Simulation summary

Formula & Theory & Result \\
\hline
hexagonal zirconium (0001)/monoclinic gallium(III) sulfide (010) & r²SCAN+rVV10 & closest atomic contact across the interface 2.50 Å \\
tetragonal FeNi (101)/hexagonal Al$_{5}$C$_{3}$N (0001) & r²SCAN+rVV10 & closest atomic contact across the interface 2.20 Å; interfacial dipole shift 1.69 eV \\
hexagonal tungsten carbide (10$\bar{1}$0)/4H silicon carbide (10$\bar{1}$0) & r²SCAN+rVV10 & closest atomic contact across the interface 1.56 Å; interfacial dipole shift 0.95 eV \\
rhombohedral Pt$_{3}$Te$_{4}$ (0001)/rhombohedral magnesium cyanamide (01$\bar{1}$2) & r²SCAN+rVV10 & closest atomic contact across the interface 3.18 Å; interfacial dipole shift 0.08 eV \\
α2-Ti$_{3}$Al (10$\bar{1}$0)/orthorhombic copper antimony disulfide (001) & r²SCAN+rVV10 & closest atomic contact across the interface 2.29 Å; interfacial dipole shift -1.42 eV \\
cubic TiIr$_{3}$ (110)/cubic magnesium aluminate (110) & r²SCAN+rVV10 & closest atomic contact across the interface 1.85 Å; interfacial dipole shift 0.00 eV \\
orthorhombic Pd$_{3}$S (001)/rhombohedral CuRhO$_{2}$ (10$\bar{1}$4) & r²SCAN+rVV10 & closest atomic contact across the interface 1.61 Å \\
tetragonal copper dialuminide (110)/tetragonal iron(II) fluoride (101) & r²SCAN+rVV10 & closest atomic contact across the interface 1.85 Å; interfacial dipole shift 0.23 eV \\
I41/amd Sn(110) on Pnma Sb2Se3(100) & r²SCAN+rVV10 & closest atomic contact across the interface 2.78 Å; interfacial dipole shift 0.25 eV \\
Fd-3m Ge(111) on Fm-3m PbF2(111) & r²SCAN+rVV10 & closest atomic contact across the interface 3.16 Å \\
P42/mnm TaO2(110) on Cmc21 Cs2Se3(110) & r²SCAN+rVV10 & closest atomic contact across the interface 2.56 Å; interfacial dipole shift 1.12 eV \\
cubic TiIr$_{3}$ (110)/orthorhombic scandium(III) selenide (001) & r²SCAN+rVV10 & closest atomic contact across the interface 2.58 Å; interfacial dipole shift 0.22 eV \\
A15 Nb$_{3}$Te (111)/rhombohedral potassium lanthanum sulfide (0001) & r²SCAN+rVV10 & closest atomic contact across the interface 2.62 Å; interfacial dipole shift 4.04 eV \\
P4/nmm CuMnAs(001) on P-4m2 Ga2AsP(100) [zincblende (110)] & r²SCAN+rVV10 & closest atomic contact across the interface 2.25 Å; interfacial dipole shift -0.14 eV \\
β-Ta$_{2}$N (10$\bar{1}$0)/tetragonal AgYTe$_{2}$ (001) & r²SCAN+rVV10 & closest atomic contact across the interface 2.38 Å; interfacial dipole shift 0.29 eV \\
tetragonal tantalum dioxide (110)/orthorhombic InGaN$_{2}$ (110) [wurtzite (10-10)] & r²SCAN+rVV10 & closest atomic contact across the interface 1.92 Å; interfacial dipole shift 0.71 eV \\
AlB2-type yttrium disilicide (10$\bar{1}$0)/orthorhombic magnesium heptaboride (010) & r²SCAN+rVV10 & closest atomic contact across the interface 2.05 Å; interfacial dipole shift 1.02 eV \\
hexagonal holmium (0001)/hexagonal CaTa$_{4}$O$_{11}$ (11$\bar{2}$0) & r²SCAN+rVV10 & closest atomic contact across the interface 2.16 Å; interfacial dipole shift -1.04 eV \\
orthorhombic Nb$_{3}$B$_{4}$ (001)/orthorhombic calcium scandate (001) & r²SCAN+rVV10 & closest atomic contact across the interface 2.13 Å; interfacial dipole shift 1.57 eV \\
tetragonal copper dialuminide (101)/cubic lanthanum oxide (110) & r²SCAN+rVV10 & closest atomic contact across the interface 1.80 Å; interfacial dipole shift 3.63 eV \\
tetragonal zirconium silicon selenide (001)/rhombohedral bismuth selenide (0001) & r²SCAN+rVV10 & closest atomic contact across the interface 3.54 Å; interfacial dipole shift -0.06 eV \\
MoSi2-type TaNi$_{2}$ (110)/cubic aluminum arsenide (110) & r²SCAN+rVV10 & closest atomic contact across the interface 2.32 Å; interfacial dipole shift 0.30 eV \\
tetragonal Nb$_{5}$Ge$_{3}$ (101)/rhombohedral lithium cobalt oxide (0001) & r²SCAN+rVV10 & closest atomic contact across the interface 2.19 Å; interfacial dipole shift 3.04 eV \\
tetragonal tin (100)/cubic cadmium telluride (110) & r²SCAN+rVV10 & closest atomic contact across the interface 2.96 Å; interfacial dipole shift -0.61 eV \\
cubic TiW (110) [bcc (110)]/tetragonal copper aluminum disulfide (110) & r²SCAN+rVV10 & closest atomic contact across the interface 2.43 Å; interfacial dipole shift 0.30 eV \\
fcc platinum (100)/tetragonal InGaSb$_{2}$ (001) [zincblende (100)] & r²SCAN+rVV10 & closest atomic contact across the interface 2.48 Å; interfacial dipole shift 1.41 eV \\
hexagonal tantalum disilicide (0001)/rhombohedral ZnPtF$_{6}$ (01$\bar{1}$2) & r²SCAN+rVV10 & closest atomic contact across the interface 1.63 Å; interfacial dipole shift -2.63 eV \\
hexagonal hafnium (0001)/stannite Cu$_{2}$CdGeTe$_{4}$ (103) & r²SCAN+rVV10 & closest atomic contact across the interface 2.68 Å; interfacial dipole shift -0.33 eV \\
γ′-Cu$_{3}$Al (100)/orthorhombic SrCaSi (100) & r²SCAN+rVV10 & closest atomic contact across the interface 2.68 Å; interfacial dipole shift 2.73 eV \\
P63/mmc NbSe2(0001) on R-3m RbSmS2(10-14) & r²SCAN+rVV10 & closest atomic contact across the interface 3.29 Å; interfacial dipole shift 0.98 eV \\
cubic calcium (110)/monoclinic ScAl$_{3}$N$_{4}$ (010) [wurtzite (11-20)] & r²SCAN+rVV10 & closest atomic contact across the interface 2.19 Å; interfacial dipole shift -0.13 eV \\
C2/m Ni3Sn4(20-1) on P63/mcm Zr5Al3C(0001) & r²SCAN+rVV10 & closest atomic contact across the interface 2.28 Å \\